Within HSE06 on r²SCAN geometries, a Ga atom (bonded to 4 O; 3.81 Å from the defect) at interstitial H (charge -1; as H on metal; nearest metals In at 1.8 Å, In at 2.6 Å, In at 3.2 Å, In at 3.4 Å and Ga at 3.4 Å) in amorphous 1:2:1 indium-gallium-zinc oxide (remark: such values missed their lab check; a learned potential made the glass; usually not the lowest form at this charge) is found to have a NQCC C_Q for Ga-71 of 12.6 MHz.
Within DFT-HSE06, Al on N's site in a stack of monoclinic ZrO2(010) between TiN(001) electrodes (2.4 Å from the electrode's outer plane at interface 1, at a site bonded to 5 Ti, 9.2×10¹³ per cm²) (remark: one site in one model; the defect moves or rebonds away from this site; includes another atom's leaving its site; includes a wider rearrangement of the stack; only its sign was checked against measurements) is found to have an electron barrier shift (positive for an increase in effective work function) of -0.11 eV.
cleavage of the Si–O bond in Si(OSiH3)(CH3)2-OSiH3, a molecular model of low-k organosilicate glass, by aqueous HF (3 further explicit waters, etchant at 1 mol/L, associative path) was studied in B3LYP-D4/C-PCM (remark: this method missed its lab check), where its Gibbs energy change at 25 °C on going from the structure at the foot of the ωB97M-V barrier to the one at its top equals 100.9 kJ/mol.
Within transition-state theory on r²SCAN+rVV10, the reaction [C4H9S]* + WF6 → F* + [C4H9S]WF5 at a full inhibitor layer of butanethiol (bound by BuSH → C4H9S* + ½ H2; 5.6 per nm²) on bare TiN(100) (1.78 nm² cell, gas at 10 Pa) (remark: not checked against measurements; from a constrained structure, not a true saddle; in the adsorbed product the ligand only bridges to the surface; its electronic state is in doubt; other bonds change too; the constraint may raise the top; the reference layer relaxed to a lower form; the top may be a constrained point on the way into the layer; with estimated vibrations) is found to have a log10 of the site-normalised net rate (s⁻¹) at 250 °C, parallel reactions not considered of -12.3, a log10 of the site-normalised net rate (s⁻¹) at 400 °C, parallel reactions not considered of -9.7 and a log10 of the site-normalised net rate (s⁻¹) at 550 °C, parallel reactions not considered of -8.1.
Within ωB97M-V/SMD//B3LYP-D4, the aqueous oxidation of the Si-H bond of Si(OSiH3)(SiH3)2-H (a cluster model of silicon's native oxide) by peracetic acid (3 further explicit waters, etchant at 1 mol/L, multistep oxidation) (remark: this method missed its lab check) is found to have a ΔG(separated reactants → reactant complex) at 25 °C of 25.0 kJ/mol, a G(TS1) − ΣG(isolated reactants) at 25 °C (Si–O bond formation and 2 H transfers) of 64.9 kJ/mol, a G(adduct intermediate) − G(separated reactants) at 25 °C of 53.0 kJ/mol, a ΔG(25 °C) for separated reactants → TS2 (Si–H and O–O cleavage with H–O formation and H transfer) of 106.0 kJ/mol and a Gibbs free energy of the product complex relative to the separated reactants at 25 °C of -418.0 kJ/mol.
Within DFT-HSE06, Ca on Ga's site in wurtzite GaN (P63mc) is found to have a minimum Ca–N interatomic distance in charge state +1 of 2.22 Å, a magnitude of the Ca displacement from its lattice site for defect charge +1 of 0.13 Å, a minimum Ca–N interatomic distance in charge state 0 of 2.19 Å, a magnitude of the Ca displacement from its lattice site for defect charge 0 of 0.14 Å, a minimum Ca–N interatomic distance in charge state -1 of 2.18 Å and a magnitude of the Ca displacement from its lattice site for defect charge -1 of 0.02 Å.
the reaction AlCpI2* → AlI2* + (Cp)* on Al/Co-terminated CoAl(110) was studied in optB88-vdW//rev-vdW-DF2 (remark: the same calculation in rev-vdW-DF2 missed its lab check; a bond is so stretched that an adsorbate may be little more than its pieces; close to its periodic image, so may depend on the cell's size; the barrier may be far too high, as the path may not begin at the reactant's lowest pose; only an estimate, as no saddle converged), where its transition-state energy relative to the adsorbed reactant equals 0.71 eV.
Within rev-vdW-DF2, adsorbed CH on Ir(111) with preadsorbed C at 3.9 atoms/nm² (1.03 nm² cell) (remark: the search may have missed a lower arrangement of the layer) is found to have a net Bader charge of the adsorbate of -0.27 e, a work-function difference between the surface with and without the adsorbate of -0.23 eV and a harmonic ν_max of the adsorbate of 3033 cm⁻¹.
dissociation of adsorbed AlH(CH3)Cl into Al(CH3)Cl* and H* on Al-terminated Al3Ta(110) was studied in harmonic transition-state theory on optB88-vdW//rev-vdW-DF2 (remark: the same calculation in rev-vdW-DF2 missed its lab check on barriers), where its base-10 logarithm of the forward reaction rate constant in s⁻¹ at 200 °C equals 6.8, its base-10 logarithm of the forward reaction rate constant in s⁻¹ at 300 °C equals 8.0, its base-10 logarithm of the forward reaction rate constant in s⁻¹ at 400 °C equals 8.9 and its log₁₀ of the surface reaction probability per collision from the gas phase at 300 °C equals 0.0.
Within rev-vdW-DF2, the reaction Si2H6* → 2 SiH3* on Si-terminated tetragonal MoSi2(112) precovered with 16.9 Si per nm² (1.24 nm² cell) (remark: not checked against measurements; the surface itself rearranges; the layer rearranges into a lower form than its reference; the layer has a lower arrangement that the search missed) is found to have a reaction energy for separately adsorbed reactants and products of -1.45 eV.
Within PBE0-D3(BJ)//ωB97X-D3(BJ), the gas-phase dissociation IrMeF → IrF + CH3 (remark: not checked against measurements; includes a large, rough spin-orbit shift; a ground state's spin is unsure) is found to have a bond strength (BDE, 0 K) of 2.86 eV.
Within scalar-relativistic r²SCAN, the rhodium–xenon neutral-atom pair in isolation (lowest electronic state found, classical scattering by the repulsive part of the potential, Xe striking Rh at rest, by laboratory energy) (remark: not checked against measurements) is found to have a nuclear stopping cross section at 228 eV of 605 eV Å², a nuclear stopping cross section at 683 eV of 1190 eV Å², a nuclear stopping cross section at 2276 eV of 2240 eV Å² and a nuclear stopping cross section at 6828 eV of 3640 eV Å².
Substitutional F on the O site paired with substitutional F on the O site (F_O–F_O) in alpha-quartz silicon dioxide (charge +1, spin 1/2, about C1 symmetry, nucleus: Si with 3 O at 1.59 to 1.60 Å, with the most spin) was studied in PBEsol on HSE06 geometries (remark: this charge is never the stable one; the isotropic part lacks core polarization), where its isotropic hyperfine interaction with the ²⁹Si nucleus equals -515 MHz and its anisotropic ²⁹Si hyperfine constant b (A∥ = a + 2b) equals -32.6 MHz.
Substitutional P on the N site (P_N) in β-silicon nitride (on the N site with 3 Si neighbours at a mean 1.74 Å, net spin 1 μB at charge -1 and 0 μB at charge -2, in a metastable form at charge -1) was studied in DFT-r2SCAN (remark: one charge is never the lowest (negative U); such values missed their lab check), where its spectral width of the emission at T = 0 K (e⁻ capture, initial q = -1) equals 0.57 eV and its full width at half maximum of the emission band at 0 K for hole capture at charge -2 equals 0.51 eV.
O interstitial in low-density amorphous InGaZnO4 (5.53 g/cm³) (at a site where it rests at charge 0 as a peroxide ion, with O bonded to Zn at 1.98 Å, In at 2.17 Å, and O bonded to Ga at 1.99 Å, Zn at 2.05 Å, In at 2.57 Å) was studied in DFT-r2SCAN (remark: a learned potential made the glass; not checked against measurements, and a related check on crystals missed; the RPA puts such levels lower in energy; one site in one model), where its (0/2−) transition level below the conduction band equals 0.72 eV.
Al substituting for Ti at the coincidence interface of C54 TiSi2(001) with Ta-terminated WC-type TaN(0001) (one solute atom per 1.38 nm², matched at 7:19 surface cells, rotated by 4.2°, TaN strained by -1.2% and -1.8%, with a the shortest axis and c the longest) was studied in DFT-PBEsol (remark: the same calculation in r2SCAN missed its lab check; an idealized interface, with no sites tried inside the TaN; the conductor would break within itself first), where its solute-induced change in the work of separation per solute atom in the Rice-Wang model, solute on the TiSi2 side after fracture (negative = embrittling) equals -0.29 eV.
aqueous SiH2(OH)-SiF3 (before any attack on the bond shown by the dash) was studied in B3LYP-D4/C-PCM, where its Si-Si bond distance (bond to the leaving group) equals 2.350 Å.
the gas-phase reaction Y(OiPr)3 + NH3 → Y(NH2)(OiPr)2 + iPrOH was studied in transition-state theory on ωB97M-V//PBE0-D3(BJ) (remark: not checked against measurements; the saddle lies below the separated products; the reactants first form a complex; the barrier from the reactants' complex may be much higher), where its common logarithm of the pseudo-unimolecular rate constant in s⁻¹ at 200 °C with the co-reactant at 100 Pa equals -0.8, its common logarithm of the pseudo-unimolecular rate constant in s⁻¹ at 300 °C with the co-reactant at 100 Pa equals 0.8 and its common logarithm of the pseudo-unimolecular rate constant in s⁻¹ at 400 °C with the co-reactant at 100 Pa equals 1.9.
AlTi2C (#194) was studied in PBEsol on rescaled r²SCAN geometries, where its formation energy per atom equals -0.76 eV/atom.
Within r²SCAN+rVV10, initially bare Pt(111), after adsorbing 7.5 O per nm² (0.80 nm² cell) (remark: a rebuilt layer, which a real surface needn't reach; r2SCAN+rVV10's magnetism here may be an artefact) is found to have a number of broken back bonds per cell of 8.
Within ωB97X-D3(BJ), the Si(OCH3)3(CH2CH2CH3)···Si(OH)(NH2)3 pre-reactive complex leading to Si(NH2)3(OSi(OCH3)2(CH2CH2CH3)) + CH3OH in the gas phase (singlet; second reactant: a molecular model of a silanol on nitride; surface modeled: silicon nitride) is found to have a H–O separation for the bond created by the reaction of 1.94 Å and a MBO of the H–O bond that forms in the reaction of 0.04.
Within DD-RSH-CAM, interstitial B in wurtzite BeO (P63mc) (remark: a lower state may be missing; the guest may have taken a host atom's site; this method missed its lab check) is found to have a maximum stable charge state, q_max of 3 e.
Within r²SCAN with HSE06 band edges + a polaron self-interaction correction, Y on Hf's site in HfO2 (Pca21) (in the growth that favours it most, with chemical potentials relative to the elements of -8.42 eV for Y and -9.15 eV for Hf) (remark: not checked against measurements) is found to have a ΔEf(q = 0) with the Fermi energy at the VBM of 2.00 eV.
Within ωB97X-D3(BJ), gaseous AlH2(SH) (name: dihydrido(sulfanyl)aluminium) is found to have an Al Hirshfeld charge of 0.46 e, a Hirshfeld charge on each terminal H atom bonded to the central Al of -0.15 e and a SH group Hirshfeld charge of -0.16 e.
Cl2 adsorbed on a free monolayer of h-BN (coverage 0.74 per nm², intact) was studied in r²SCAN+rVV10, where its min. nonbonded d(Cl···N), Cl in adsorbate, N in surface equals 2.77 Å and its largest Cl-Cl bond length change upon adsorption equals 0.029 Å.
Within HISS, an N DB (backed by 2 Si) near the Si(001)/nitrided SiO2 interface (1.9 Å into the amorphous SiO2 from interface 2, total charge -1, reaction: N-H → bare N + H in a nearby bond) (remark: one path at one site in one model; the products have a lower arrangement; not checked against measurements) is found to have a backward barrier of 0.25 eV.
The reaction SiH2CH3* → SiH2* + CH3* (decomposition of an adsorbed fragment; the group's CH3 moves to a surface Ge atom that is two bonds from its site, and its Si atom bonds to a surface Ge atom that is two bonds from its site) at the two atoms of one dimer (Ge-SiH2CH3 and Ge-H) on Ge monolayer on Si(001)-(2×1), bare except at the reaction site (2.36 nm² cell) was studied in transition-state theory on rev-vdW-DF2//r²SCAN+rVV10 (remark: r2SCAN+rVV10 missed its lab check on barriers; a state with two lone dangling bonds may have a lower, spin-polarized form; a structure isn't fully relaxed), where its log10(k/s⁻¹) at 400 °C equals -0.3, its log10(k/s⁻¹) at 600 °C equals 2.5, its log10(k/s⁻¹) at 800 °C equals 4.2 and its log10(k/s⁻¹) at 1000 °C equals 5.4.
A C atom (in C6H5S; bonded to H and 2 C, and to W of the surface; C-C 1.44 Å, C-surface W 2.53 Å; one of 2 alike) of reacted PhSH (split into C6H5S (on W) and H (on W)) on clean (110) surface of tungsten (coverage 0.88 per nm²) was studied in r²SCAN on r²SCAN+rVV10 geometries (remark: other products may be lower), where its C Bader charge (ground state) equals -0.21 e, its final-state Bader charge of C, including the core-hole charge equals -1.23 e and its screening electrons gained by the adsorbate with the core hole (Bader count, which overstates charge transfer) equals 0.85.
Within PBEsol on r²SCAN geometries, substitutional Ti solute on the Si site at a coherent (111) twin boundary in silicon carbide (SiC) (#216) (a rotation twin, charge 0) (remark: not checked against measurements) is found to have an E_seg at the site nearest the fault plane, negative for binding of 0.024 eV and a minimum segregation energy among sites near the fault, negative if attractive of -0.051 eV.
Substitutional Au on the Ti site (Au_Ti) in rock-salt titanium monocarbide was studied in DFT-PBEsol (remark: not checked against measurements), where its Ω_rel equals 3.3 Å3, its biaxial strain coefficient of the formation energy, (001) plane, tensile strain positive equals -86 meV/% and its formation energy change per unit tensile strain under [100] uniaxial stress equals -35 meV/%.
Within DFT-r2SCAN, a Zn atom (bonded to 4 O at 1.94 to 2.02 Å) (the 3rd highest in coupling of 3 such) in a-Ga-Zn-O (cation ratio Ga:Zn = 1:2) (defect-free, quenched sample 2) (remark: such values missed their lab check; a learned potential made the glass) is found to have a C_Q (e²qQ/h) of ⁶⁷Zn of -18.5 MHz and an electric field gradient asymmetry parameter of 0.42.
A surface Ru atom (bonded to H, 6 Al and 4 Ru; 0.1 Å above the adsorbate-free surface's top heavy atom) beside intact adsorbed Pt(MeCp)Me3 on bare RuAl(110) (coverage 1.00 per nm²) was studied in PBEsol ΔSCF on r²SCAN+rVV10 geometries (remark: its lab check passed, but had no case like this; partly dissociated, with a bond stretched by over 18%; at best metastable, as a reacted form is lower), where its Ru 3d5/2 BE shift from the substrate signal equals -0.12 eV.